{"formula": "α-alumina", "case": "Ge_Al-Cl_O pair, lowest formation energy configuration for each q", "xc": "HSE", "remark": "not checked against measurements", "minimum principal component of the elastic dipole tensor for q = 0 (positive = expansive) [eV]": 25.7, "second-largest principal component of the elastic dipole tensor for charge state 0 (positive if the defect expands the lattice) [eV]": 37.1, "largest principal value of the elastic dipole tensor in charge state 0 (positive for lattice expansion) [eV]": 43.9}
{"formula": "cubic yttrium oxide", "case": "Ru_i center, at the lowest point of the migration energy curve", "xc": "GGA-PBEsol", "remark": "the supercell may bias an open shell's anisotropy; not checked against measurements", "lowest principal value of the elastic dipole tensor for q = +1, EF = E_VBM (positive = expansive) [eV]": 1.5, "intermediate principal value of the elastic dipole tensor (positive = expansive) for charge state +1, Fermi level at the VBM [eV]": 7.3, "largest eigenvalue of the defect force-dipole tensor at charge +1, with the Fermi level at the valence band edge (positive when the defect expands the lattice) [eV]": 12.4}
{"formula": "zinc-blende InP", "sg": "F-43m", "case": "Mg on In's site next to S on P's site, in its lowest form at each charge", "xc": "r²SCAN", "minimum principal component of the elastic dipole tensor for q = 0 (positive = expansive) [eV]": -1.4, "second-largest principal component of the elastic dipole tensor for charge state 0 (positive if the defect expands the lattice) [eV]": -1.1, "largest principal value of the elastic dipole tensor in charge state 0 (positive for lattice expansion) [eV]": -1.1}
{"formula": "monoclinic hafnium oxide", "case": "Nb_Hf-F_O pair, lowest formation energy configuration for each q", "xc": "DD-r2SCAN", "remark": "the supercell may bias an open shell's anisotropy; not checked against measurements", "lowest principal value of the elastic dipole tensor for q = +1, EF = E_VBM (positive = expansive) [eV]": -6.0, "intermediate principal value of the elastic dipole tensor (positive = expansive) for charge state +1, Fermi level at the VBM [eV]": -1.1, "largest eigenvalue of the defect force-dipole tensor at charge +1, with the Fermi level at the valence band edge (positive when the defect expands the lattice) [eV]": 1.6}
{"formula": "4H-silicon carbide", "case": "Mg_Si-F_C pair, lowest formation energy configuration for each q", "xc": "HSE", "remark": "not checked against measurements", "lowest principal value of the elastic dipole tensor for q = +1, EF = E_VBM (positive = expansive) [eV]": 9.8, "intermediate principal value of the elastic dipole tensor (positive = expansive) for charge state +1, Fermi level at the VBM [eV]": 12.7, "largest eigenvalue of the defect force-dipole tensor at charge +1, with the Fermi level at the valence band edge (positive when the defect expands the lattice) [eV]": 16.8}
{"formula": "quartz-type germanium dioxide", "case": "Pt_i center, at the lowest point of the migration energy curve", "xc": "r²SCAN", "remark": "a rival form or path lies close; not checked against measurements", "minimum principal component of the elastic dipole tensor for q = 0 (positive = expansive) [eV]": 3.0, "second-largest principal component of the elastic dipole tensor for charge state 0 (positive if the defect expands the lattice) [eV]": 4.1, "largest principal value of the elastic dipole tensor in charge state 0 (positive for lattice expansion) [eV]": 8.4}
{"formula": "fluorite calcium fluoride", "case": "V_Ca-Y_Ca pair, lowest formation energy configuration for each q", "xc": "DD-r2SCAN", "remark": "not checked against measurements", "lowest principal value of the elastic dipole tensor for q = -1, EF = E_VBM (positive = expansive) [eV]": 6.1, "intermediate principal value of the elastic dipole tensor (positive = expansive) for charge state -1, Fermi level at the VBM [eV]": 6.3, "largest eigenvalue of the defect force-dipole tensor at charge -1, with the Fermi level at the valence band edge (positive when the defect expands the lattice) [eV]": 6.7}
{"formula": "monoclinic zirconia", "sg": "P21/c, no. 14", "case": "Mn_i center, at the lowest point of the migration energy curve", "xc": "r²SCAN", "remark": "a rival form or path lies close; the supercell may bias an open shell's anisotropy; not checked against measurements", "lowest principal value of the elastic dipole tensor for q = +2, EF = E_VBM (positive = expansive) [eV]": 3.2, "intermediate principal value of the elastic dipole tensor (positive = expansive) for charge state +2, Fermi level at the VBM [eV]": 8.7, "largest eigenvalue of the defect force-dipole tensor at charge +2, with the Fermi level at the valence band edge (positive when the defect expands the lattice) [eV]": 13.8}